Simulation summary

Crystal; Space group; Case; Method; Remark; Result
In1 N2 Sc1; Pmc2_1; neutral Sc vacancy defect (VSc), 32-atom host supercell, chemical potentials taken from the elemental phases; PBEsol; -; formation energy 10.3 eV
YbNi2B2C (ytterbium nickel borocarbide); I4/mmm; (100) surface, 3.5 Å slab; r2SCAN; doubtful; density of states within about 0.2 eV of the Fermi level 0.875 states/eV per atom
Ge4 Ta3 Ti3; C2; As atom occupying a Ge lattice site (AsGe) (site 2 of 3), 1 out of 12; r2SCAN; -; "lattice constant a 9.545 Å; lattice constant b 9.649 Å; lattice constant c 3.501 Å; mean distance from the doped site to its 9 nearest neighbours 2.644 Å; change in volume per atom 0.018 %"
Ca1 Ge2 Pd1 Pt1; I-4m2; -; r2SCAN; -; density of states within about 0.4 eV of the Fermi level 0.476 states/eV per atom
Ag1 Co6 Cu1; Pmm2; -; HSE12; -; volume 13 Å³ per atom
Cu1 Sc1 Sr1 Te3; Cmcm; -; PBEsol; doubtful: the gap is so narrow that the bands may be crossed or inverted; calculated smallest direct gap 0.387 eV
Pd9 Y1 Zr2; P4/mmm; -; LDA (VWN); -; density of states within about 0.4 eV of the Fermi level 0.162 states/eV per atom
MgRuO4; P21/c; -; r2SCAN; -; volume 11 Å³ per atom
Cu1 Ni2 Ru1; P4/mmm; -; HSE06; -; calculated band gap 0.0 eV
Fe2 Np1 Si2; I4/mmm; (100) surface, 7.8 Å slab; N12; doubtful; net magnetic moment 0.4 μB per atom
Ge2 Pt1 Zr6; P31m; neutral antisite Pt on the Ge sublattice (PtGe), 27-atom host supercell, chemical potentials taken from the elemental phases; TM; doubtful: it includes the strain energy of another functional's geometry; formation energy 1.1 eV
AlB2-type titanium diboride; -; P atom occupying a B lattice site (PB), 1 out of 16; r2SCAN; -; "lattice constant a 3.067 Å; lattice constant c 3.254 Å; mean distance from the doped site to its 3 nearest neighbours 1.882 Å; change in volume per atom 3.486 %"
Al4 Co2 Ta1 Ti1; Pmm2; neutral antisite Co on the Ta sublattice (CoTa), supercell size: 32 atoms; vdW-DF3-opt2; -; density of states within about 0.4 eV of the Fermi level 0.590 states/eV per atom
Ca1 Cs2 F4; I4/mmm; Rb atom occupying a Cs lattice site (RbCs), 1 out of 10; HSE06; doubtful: it includes the strain energy of another functional's geometry; substitution energy 0.1 eV
Ir1 Mg2 Zn2; C2/c; -; PET-OMAD-S (machine-learned potential); without LO-TO splitting; highest zone-center phonon frequency 345 cm⁻¹
Ag8 Sb1; I4/mmm; (100) surface, 17.4 Å slab; LDA; -; work function 4.3 eV
Ba1 Ga2 Ge2; P-3m1; (11-20) surface, 10.8 Å slab; PBEsol; -; surface energy 0.6 J/m²
Sc1 Te1 Zr1; P4/nmm; (100) surface, 12.2 Å slab; HSE06; -; density of states within about 0.2 eV of the Fermi level 0.560 states/eV per atom
Ba3 In2 Pd7; C2/m; (100) surface, 9.4 Å slab; HSE06; -; density of states within about 0.2 eV of the Fermi level 0.370 states/eV per atom
Mo5 W3; P4mm; Pb atom occupying a Mo lattice site (PbMo) (site 2 of 4), 1 out of 20; SevenNet-0 (machine-learned potential); -; substitution energy 2.7 eV
Cd5 Hg1 Mg2 Te8; Cm; Sb atom occupying a Te lattice site (SbTe) (site 4 of 6), x_Sb = 6.25%; HSE06; -; calculated gap between filled and empty levels 0.000 eV
Ag2 Se2 Sn1 Te1; Cmc2_1; (010) surface, 3.8 Å slab; HSE06; -; "mean distance to the nearest neighbour 2.545 Å; distance between the film's outermost nuclei 2.076 Å; shortest distance between two atoms 2.469 Å"
NiGa2O4 (nickel gallate); I4_1/amd; Pb atom occupying a Ga lattice site (PbGa), 1 out of 8; PBEsol; -; "density of states within about 0.4 eV of the Fermi level 0.439 states/eV per atom; spin polarisation near the Fermi level -95.80 %; net spin moment of the cell 7.04 μB; largest spin moment on one atom 1.417 μB"
Mo3 S4 Se4 Ta1; Pm; ultrathin sheet, 1-layer; rev-vdW-DF2; doubtful: it includes the strain energy of another functional's geometry; formation energy -0.8 eV per atom